Computed values

Task: estimate the r2SCAN with semicore states result for an O atom (bonded to 3 In and 1 Ga at 1.96 to 2.44 Å) in amorphous In-Ga oxide (In:Ga = 3:1) (defect-free, quenched sample 7) (remark: such values missed their lab check; a learned potential made the glass).
Answer: quadrupole coupling C_Q of ¹⁷O -3.21 MHz

Task: estimate the r2SCAN result for vanadium (V, which isn't a vacancy) on Al's site in YAG (Y3Al5O12) in Ia-3d (on the 16a site with 6 O neighbours at a mean 1.92 Å).
Answer: local moment on the V atom (charge -1, in its PAW sphere) 2.58 μB

Q: What does harmonic transition-state theory on r2SCAN+rVV10//rev-vdW-DF2 give for Mo((CH3)3CN)2(N(CH3)2)2* → Mo(CH3C(CH2)(CH3)N)((CH3)3CN)(N(CH3)2)2* + H* on Mo(321) at an O precoverage of 7.8 nm⁻² (1.67 nm² cell) (remark: the same calculation in rev-vdW-DF2 missed its lab check on clean surfaces' barriers; the layer rearranges into a higher form than its reference, and a lower one may exist; it may split as it lands; may be too fast, as any rise to the separated fragments isn't counted)?
A: The log10 of the forward rate constant in s⁻¹ (200 °C) is 5.6, the log10 of the forward rate constant in s⁻¹ (300 °C) is 6.9 and the log10 of the forward rate constant in s⁻¹ (400 °C) is 7.8.

Task: estimate the detailed balance with unit sticking on RPBE//rev-vdW-DF2 result for AlH3(N(CH3)3) adsorbed on Al/Cu-terminated η2-CuAl(001) (axes b < c < a) (remark: the same calculation in rev-vdW-DF2 missed its lab check on binding energies).
Answer: log10 of the desorption rate constant in s⁻¹ (200 °C) 5.1, log10 of the desorption rate constant in s⁻¹ (300 °C) 7.4 and log10 of the desorption rate constant in s⁻¹ (400 °C) 8.9

Q: What does PBEsol on HSE06 geometries give for H_i–Hf_La in hexagonal lanthanum oxide (charge -1, spin 1/2, about Cs symmetry) (remark: a lower, rearranged state exists; the cell is far too small for this state)?
A: The net spin on all the H atoms is 0.00 electrons, the net spin on all the Hf atoms is 0.00 electrons, the net spin on all the La atoms is 0.57 electrons and the net spin on all the O atoms is 0.42 electrons.

Q: What does r2SCAN with HSE06 band edges give for the point defect Mo_Ga in ordered Ga0.875Al0.125As in F-43m, cubic (an ordered alloy, on the 4a site with 4 As neighbours at a mean 2.46 Å) (remark: spin-orbit coupling matters here, and is left out; less sure for a partly filled d or f shell; a charge may not be stable)?
A: The transition level above valence band (+1/0) is 1.02 eV, the transition level below conduction band (+1/0) is 0.47 eV, the transition level above valence band (0/-1) is 1.11 eV and the transition level below conduction band (0/-1) is 0.38 eV.

Task: estimate the HSE06-D3(BJ)//r2SCAN+rVV10 result for the reaction O-H* + Ti(OiPr)4 → O-Ti(OiPr)3* + iPrOH (first ligand exchange) on chlorinated α-Al2O3(0001), with 5.1 terminal Cl and 5.1 bridging OH per nm² (1.37 nm² cell) (remark: r2SCAN+rVV10 missed its lab check on barriers; a higher saddle may lie on the way; a lower path may exist; the saddle covers only a later part of the step).
Answer: activation barrier (from an intermediate) 3.52 eV and transition-state energy (relative to the separated reactants) 1.60 eV

Task: estimate the LAK on r2SCAN geometries result for an O atom (bonded to 2 In and 2 Zn; 2.93 Å from the defect) at an O vacancy (charge 0; the missing O was bonded to 2 In and 2 Zn; nearest metals In at 1.7 Å, Zn at 1.9 Å, Zn at 2.1 Å, In at 2.9 Å and Zn at 3.2 Å) in amorphous In-Zn oxide (In:Zn = 1:5) (remark: such values missed their lab check; a learned potential made the glass; it may ionize in a larger cell).
Answer: quadrupole coupling C_Q of ¹⁷O -2.57 MHz